Simulation summary

Task: estimate the PBE result for a (11-20)-oriented film of AlN (aluminum nitride) (about 8 Å thick, with Sc for the outermost Al).
Answer: computed band gap 1.9 eV

Q: What does PBE give for a (001)-oriented surface of LaMnSi2 (space group Cmcm, #63) (6.0 Å film)?
A: The mean distance to the nearest neighbour is 2.558 Å, the distance between the film's outermost nuclei is 4.242 Å and the shortest distance between two atoms is 2.346 Å.

Q: What does PBEsol give for Mn substituting for Fe in FeCo2B (space group Pnma) (12.5% Mn)?
A: The density of states within about 0.4 eV of the Fermi level is 0.943 states/eV per atom, the spin polarisation near the Fermi level is -46.50 %, the net spin moment of the cell is 36.07 μB and the largest spin moment on one atom is 2.638 μB.

Task: estimate the TPSS result for a neutral arsenic vacancy defect (site 2 of 2) in NbMoAs2 (space group P-3m1, #164) (32-atom cell).
Answer: density of states within about 0.4 eV of the Fermi level 0.557 states/eV per atom